DFT results

a single F adatom on W(211) was studied in transition-state theory on RPBE with PBEsol's prefactor (remark: the same calculation in r2SCAN+rVV10 missed its lab check on barriers), where its rate per path of hopping in the easiest direction (25 °C) equals 1.6e+09 s⁻¹, its rate per path of hopping in the easiest direction (100 °C) equals 8.7e+09 s⁻¹, its rate per path of hopping in the easiest direction (250 °C) equals 5.9e+10 s⁻¹ and its rate per path of hopping in the easiest direction (400 °C) equals 1.7e+11 s⁻¹.
an isolated Cu adatom on Ag(110) was studied in transition-state theory on RPBE with r2SCAN+rVV10's prefactor (remark: the same calculation in r2SCAN+rVV10 missed its lab check on barriers), where its rate per path of hopping in the easiest direction (25 °C) equals 2.9e+08 s⁻¹, its rate per path of hopping in the easiest direction (100 °C) equals 1.7e+09 s⁻¹, its rate per path of hopping in the easiest direction (250 °C) equals 1.4e+10 s⁻¹ and its rate per path of hopping in the easiest direction (400 °C) equals 4.2e+10 s⁻¹.
Within transition-state theory on RPBE with PBEsol's prefactor, an isolated Si adatom on Zr(0001) (remark: the same calculation in r2SCAN+rVV10 missed its lab check on barriers; the program warned about an electronic state; the slab's magnetism may be an artefact; only a scale, as the barrier is under 3 kT) is found to have a rate per path of hopping in the easiest direction (250 °C) of 5.7e+11 s⁻¹ and a rate per path of hopping in the easiest direction (400 °C) of 9.7e+11 s⁻¹.
one fluorine atom adsorbed on a 1T-phase PtSe2 monolayer was studied in transition-state theory on PBEsol with r2SCAN+rVV10's prefactor (remark: the same calculation in r2SCAN+rVV10 missed its lab check on barriers), where its rate per path of hopping in the easiest direction (25 °C) equals 5.8e+08 s⁻¹, its rate per path of hopping in the easiest direction (100 °C) equals 3.7e+09 s⁻¹, its rate per path of hopping in the easiest direction (250 °C) equals 3.1e+10 s⁻¹ and its rate per path of hopping in the easiest direction (400 °C) equals 1e+11 s⁻¹.
Within transition-state theory on r2SCAN+rVV10, a single Ru adatom on Au(111) under 1.5% of biaxial tension (remark: not checked against measurements) is found to have a rate per path of hopping in the easiest direction (25 °C) of 4.2e+10 s⁻¹ and a rate per path of hopping in the easiest direction (100 °C) of 9.6e+10 s⁻¹.
an isolated V adatom on Pt(111) was studied in transition-state theory on r2SCAN+rVV10 (remark: this method missed its lab check on barriers; functionals disagree on its spin), where its rate per path of hopping in the easiest direction (25 °C) equals 8.3e+08 s⁻¹, its rate per path of hopping in the easiest direction (100 °C) equals 4.3e+09 s⁻¹, its rate per path of hopping in the easiest direction (250 °C) equals 2.9e+10 s⁻¹ and its rate per path of hopping in the easiest direction (400 °C) equals 8.2e+10 s⁻¹.
Within transition-state theory on PBEsol, an isolated H adatom on Pd(100) (remark: the same calculation in r2SCAN+rVV10 missed its lab check on barriers; only a scale, as the barrier is under 3 kT) is found to have a rate per path of hopping in the easiest direction (25 °C) of 3.5e+10 s⁻¹, a rate per path of hopping in the easiest direction (100 °C) of 8.8e+10 s⁻¹, a rate per path of hopping in the easiest direction (250 °C) of 2.3e+11 s⁻¹ and a rate per path of hopping in the easiest direction (400 °C) of 3.8e+11 s⁻¹.
an isolated Cr adatom on Re(0001) was studied in transition-state theory on RPBE with r2SCAN+rVV10's prefactor (remark: the same calculation in r2SCAN+rVV10 missed its lab check on barriers; functionals disagree on its spin; only a scale, as the barrier is under 3 kT), where its rate per path of hopping in the easiest direction (250 °C) equals 1.7e+11 s⁻¹ and its rate per path of hopping in the easiest direction (400 °C) equals 2.9e+11 s⁻¹.
Within transition-state theory on PBEsol, an isolated Fe adatom on Rh(110) (remark: the same calculation in r2SCAN+rVV10 missed its lab check on barriers) is found to have a rate per path of hopping in the easiest direction (25 °C) of 58000 s⁻¹, a rate per path of hopping in the easiest direction (100 °C) of 2e+06 s⁻¹, a rate per path of hopping in the easiest direction (250 °C) of 1.1e+08 s⁻¹ and a rate per path of hopping in the easiest direction (400 °C) of 1.1e+09 s⁻¹.
one Na atom adsorbed on θ-TaN(0001) with NH occupying every site of the next N layer was studied in transition-state theory on RPBE with rev-vdW-DF2's prefactor (remark: the same calculation in r2SCAN+rVV10 missed its lab check on barriers; an idealized termination), where its rate per path of hopping in the easiest direction (25 °C) equals 2.4e+08 s⁻¹, its rate per path of hopping in the easiest direction (100 °C) equals 1.8e+09 s⁻¹, its rate per path of hopping in the easiest direction (250 °C) equals 1.8e+10 s⁻¹ and its rate per path of hopping in the easiest direction (400 °C) equals 6.4e+10 s⁻¹.
a lone Pt adatom on biaxially stretched single-layer WS2 (3% tensile strain) was studied in transition-state theory on PBEsol with r2SCAN+rVV10's prefactor (remark: the same calculation in r2SCAN+rVV10 missed its lab check on barriers), where its rate per path of hopping in the easiest direction (25 °C) equals 0.0097 s⁻¹, its rate per path of hopping in the easiest direction (100 °C) equals 8.8 s⁻¹, its rate per path of hopping in the easiest direction (250 °C) equals 21000 s⁻¹ and its rate per path of hopping in the easiest direction (400 °C) equals 1.6e+06 s⁻¹.
an isolated Cr adatom on Ti(0001) was studied in transition-state theory on PBEsol (remark: the same calculation in r2SCAN+rVV10 missed its lab check on barriers; the program warned about an electronic state; only a scale, as the barrier is under 3 kT), where its rate per path of hopping in the easiest direction (25 °C) equals 1.6e+11 s⁻¹, its rate per path of hopping in the easiest direction (100 °C) equals 2.6e+11 s⁻¹, its rate per path of hopping in the easiest direction (250 °C) equals 4.7e+11 s⁻¹ and its rate per path of hopping in the easiest direction (400 °C) equals 6.5e+11 s⁻¹.
Within transition-state theory on RPBE with r2SCAN+rVV10's prefactor, a single Ag adatom on 3% biaxially tensile-strained Cu(111) (remark: not checked against measurements; only a scale, as the barrier is under 3 kT) is found to have a rate per path of hopping in the easiest direction (25 °C) of 2.4e+11 s⁻¹, a rate per path of hopping in the easiest direction (100 °C) of 3.3e+11 s⁻¹, a rate per path of hopping in the easiest direction (250 °C) of 4.9e+11 s⁻¹ and a rate per path of hopping in the easiest direction (400 °C) of 6.2e+11 s⁻¹.
Within transition-state theory on RPBE with r2SCAN+rVV10's prefactor, a single H adatom on bare NiAl(110) (remark: the same calculation in r2SCAN+rVV10 missed its lab check on barriers) is found to have a rate per path of hopping in the easiest direction (25 °C) of 4.3e+09 s⁻¹, a rate per path of hopping in the easiest direction (100 °C) of 2.1e+10 s⁻¹, a rate per path of hopping in the easiest direction (250 °C) of 1.4e+11 s⁻¹ and a rate per path of hopping in the easiest direction (400 °C) of 3.8e+11 s⁻¹.
a single Re adatom on uncoated MgO(100) was studied in transition-state theory on r2SCAN+rVV10 (remark: this method missed its lab check on barriers; assumes that the spin changes freely along the path), where its rate per path of hopping in the easiest direction (25 °C) equals 37000 s⁻¹, its rate per path of hopping in the easiest direction (100 °C) equals 1.5e+06 s⁻¹, its rate per path of hopping in the easiest direction (250 °C) equals 1e+08 s⁻¹ and its rate per path of hopping in the easiest direction (400 °C) equals 1e+09 s⁻¹.
Within transition-state theory on PBEsol, one fluorine atom adsorbed on a 1T-phase SnS2 monolayer (remark: the same calculation in r2SCAN+rVV10 missed its lab check on barriers; the prefactor is assumed, and may be tenfold off) is found to have a rate per path of hopping in the easiest direction (25 °C) of 300000 s⁻¹, a rate per path of hopping in the easiest direction (100 °C) of 1.1e+07 s⁻¹, a rate per path of hopping in the easiest direction (250 °C) of 7.3e+08 s⁻¹ and a rate per path of hopping in the easiest direction (400 °C) of 8e+09 s⁻¹.